r²SCAN+rVV10 run on tetragonal Rb2NpI5Cl (I4mm) finished: me* in the ab plane = 4.0 m₀